Computed values

* otherwise H-passivated Ge(110) surface, reaction Si4H10(g) → Si2H5* + Si2H5* (dissociative adsorption) at two bonded surface atoms (bare Ge and bare Ge), 1.36 nm² cell: transition-state theory on rev-vdW-DF2//r2SCAN+rVV10 (remark: r2SCAN+rVV10 missed its lab check on barriers) log10 of the rate constant of crossing the barrier in s⁻¹ (from the adsorbed state, 300 °C) 5.1, log10 of the rate constant of crossing the barrier in s⁻¹ (from the adsorbed state, 400 °C) 6.2, log10 of the rate constant of crossing the barrier in s⁻¹ (from the adsorbed state, 500 °C) 7.0
* amorphous In-Ga-Zn oxide (In:Ga:Zn = 2:1:1), O vacancy holding two H (charge +1; as two H on metals; the missing O was bonded to 1 In, 1 Ga and 1 Zn; nearest metals Zn at 1.7 Å, Ga at 2.0 Å, In at 2.3 Å, Ga at 2.8 Å and Zn at 3.6 Å): LAK on r2SCAN geometries (remark: not checked against measurements; a learned potential made the glass; the structure isn't a minimum in HSE06; this form is never the stable one in HSE06) standard deviation of the whole ESR pattern from In, Ga and H hyperfine splittings 16.7 mT, standard deviation of the whole ESR pattern from In, Ga and H hyperfine splittings (without the nucleus that adds most) 12.1 mT, participation ratio of the spin (as a share of a cell of about 170 atoms) 0.056
* (Hf_MoV_S) pair in suspended monolayer 2H-MoS2: DFT-HSE06 (remark: the spin is unsure; such sites, shapes and spins missed their lab check) net spin moment (charge 0) 2 μB
* In-Ga-Zn oxide (amorphous, 4:2:3 metal atomic ratio), O atom (bonded to 4 In; 3.71 Å from the defect) at an O vacancy holding one H (charge +1; as H on metal; the missing O was bonded to 2 In and 2 Zn; nearest metals Zn at 1.8 Å, Zn at 1.9 Å, In at 2.0 Å, In at 2.6 Å and In at 3.7 Å): DFT-r2SCAN (remark: such values missed their lab check; a learned potential made the glass) quadrupole coupling C_Q of ¹⁷O 3.13 MHz, field-gradient asymmetry η 0.29
* gas-phase reaction Al(N(CH3)2)2(MeCp) → Al(N(CH3)2)(CH3N)(MeCp) + CH3: a collision-limit estimate on r2SCAN-D4//PBE0-D3(BJ) with Lindemann falloff (remark: not checked against measurements) log10 of an upper bound on the rate constant in s⁻¹ (300 °C, in 100 Pa of N2) -8.5
* non-crystalline InGaZnO4, Ga atom (bonded to 4 O; 3.48 Å from the defect) at an O vacancy (charge +2; the missing O was bonded to 1 In, 2 Ga and 1 Zn; nearest metals Ga at 2.2 Å, Ga at 2.2 Å, In at 2.3 Å, Zn at 2.7 Å and In at 3.3 Å): LAK on r2SCAN geometries (remark: such values missed their lab check; a learned potential made the glass; the sign means little, as η is near 1) quadrupole coupling C_Q of ⁷¹Ga 14.3 MHz
* diamond (C), sulfur substitutional (S(C)), neutral: r2SCAN + T-matrix (remark: not checked against measurements) resonant phonon-scattering frequency 8.0 THz
* aqueous conversion of [In(CH4N2O)(H2O)5]³⁺ (octahedral, singlet, ligand bound by 1 carbonyl O) to [In(CH4N2O)(H2O)6]³⁺ (pentagonal bipyramidal, singlet, ligand bound by 1 carbonyl O), balanced by liquid water; ligand, in any protonation state: urea: r2SCAN-D4/SMD//B3LYP-D4 with no outer waters (remark: not checked against measurements) standard Gibbs energy change at 25 °C 13.2 kJ/mol